[r²SCAN] LaNiAg [No. 63]: states at the Fermi level per eV per atom of its element (La 5d) = 0.96, states at the Fermi level per eV per atom of its element (La 4f) = 0.090, states at the Fermi level per eV per atom of its element (Ni 3d) = 0.51, states at the Fermi level per eV per atom of its element (Ag 4d) = 0.034
[r²SCAN] Sc₄ZnC₂S [No. 187]: states at the Fermi level per eV per atom of its element (Sc 3d) = 0.28, states at the Fermi level per eV per atom of its element (Zn 3d) = 0.004, states at the Fermi level per eV per atom of its element (C 2p) = 0.016, states at the Fermi level per eV per atom of its element (S 3p) = 0.011
[r²SCAN] Cu₄CrSe₄ [No. 121]: states at the Fermi level per eV per atom of its element (Cu 3d) = 0.15, states at the Fermi level per eV per atom of its element (Cr 3d) = 1.05, states at the Fermi level per eV per atom of its element (Se 4p) = 0.24
[r²SCAN] Pt₂AuZn₆ [No. 71]: states at the Fermi level per eV per atom of its element (Pt 5d) = 0.16, states at the Fermi level per eV per atom of its element (Au 5d) = 0.043, states at the Fermi level per eV per atom of its element (Zn 3d) = 0.008
[r²SCAN] Hf3Nb2Ga3 [P63/mcm]: states at the Fermi level per eV per atom of its element (Hf 5d) = 0.31, states at the Fermi level per eV per atom of its element (Nb 4d) = 0.66, states at the Fermi level per eV per atom of its element (Ga 4s) = 0.006, states at the Fermi level per eV per atom of its element (Ga 4p) = 0.18
[r²SCAN] Co₂ZnGa [No. 123]: states at the Fermi level per eV per atom of its element (Co 3d) = 0.86, states at the Fermi level per eV per atom of its element (Zn 3d) = 0.028, states at the Fermi level per eV per atom of its element (Ga 4s) = 0.009, states at the Fermi level per eV per atom of its element (Ga 4p) = 0.11
[r²SCAN] Ba3LaAl8 [R3m]: states at the Fermi level per eV per atom of its element (Ba 5d) = 0.39, states at the Fermi level per eV per atom of its element (La 5d) = 0.54, states at the Fermi level per eV per atom of its element (La 4f) = 0.075, states at the Fermi level per eV per atom of its element (Al 3p) = 0.27
[r²SCAN] RhPtIn2 [P4/mmm]: states at the Fermi level per eV per atom of its element (Rh 4d) = 0.54, states at the Fermi level per eV per atom of its element (Pt 5d) = 0.23, states at the Fermi level per eV per atom of its element (In 5s) = 0.032, states at the Fermi level per eV per atom of its element (In 5p) = 0.21
[r²SCAN] La₂Ni₂Pd₅In [No. 127]: states at the Fermi level per eV per atom of its element (La 5d) = 0.38, states at the Fermi level per eV per atom of its element (La 4f) = 0.052, states at the Fermi level per eV per atom of its element (Ni 3d) = 0.38, states at the Fermi level per eV per atom of its element (Pd 4d) = 0.14, states at the Fermi level per eV per atom of its element (In 5s) = 0.065, states at the Fermi level per eV per atom of its element (In 5p) = 0.71
[r²SCAN] MgHfPdZn [F-43m]: states at the Fermi level per eV per atom of its element (Hf 5d) = 1.22, states at the Fermi level per eV per atom of its element (Pd 4d) = 0.20, states at the Fermi level per eV per atom of its element (Zn 3d) = 0.019
[r²SCAN] Ba₄AgBi₃O₁₂ [No. 229]: states at the Fermi level per eV per atom of its element (Ag 4d) = 0.46, states at the Fermi level per eV per atom of its element (Ba 5d) = 0.001, states at the Fermi level per eV per atom of its element (Bi 6s) = 0.036, states at the Fermi level per eV per atom of its element (Bi 6p) = 0.006, states at the Fermi level per eV per atom of its element (O 2p) = 0.072
[r²SCAN] Sc₅Mg₃ [No. 65]: states at the Fermi level per eV per atom of its element (Sc 3d) = 1.34
[r²SCAN] Pt₉AuAl₂ [No. 123]: states at the Fermi level per eV per atom of its element (Pt 5d) = 0.94, states at the Fermi level per eV per atom of its element (Au 5d) = 0.41, states at the Fermi level per eV per atom of its element (Al 3p) = 0.11
[r²SCAN] AgAu6Ga [Amm2]: states at the Fermi level per eV per atom of its element (Ag 4d) = 0.053, states at the Fermi level per eV per atom of its element (Au 5d) = 0.084, states at the Fermi level per eV per atom of its element (Ga 4s) = 0.15, states at the Fermi level per eV per atom of its element (Ga 4p) = 0.40
[r2SCAN+rVV10] CaAs [P63/mmc]: states at the Fermi level per eV per atom of its element (Ca 3d) = 0.096, states at the Fermi level per eV per atom of its element (As 4s) = 0.018, states at the Fermi level per eV per atom of its element (As 4p) = 0.34
[r²SCAN] Ca₂HfTiP₄ [No. 10]: states at the Fermi level per eV per atom of its element (Ca 3d) = 0.090, states at the Fermi level per eV per atom of its element (Hf 5d) = 0.16, states at the Fermi level per eV per atom of its element (Ti 3d) = 0.33, states at the Fermi level per eV per atom of its element (P 3p) = 0.12